{"formula": "Cu substituting for Ti at the Σ3 (112)[1-10] symmetric tilt grain boundary in rock-salt TiN", "case": "one solute atom per 0.88 nm²", "xc": "RPBE", "remark": "not checked against measurements", "Rice-Wang change in the work of separation per solute atom (negative if embrittling) (solute at its most stable site on either fracture surface) [eV]": -1.03}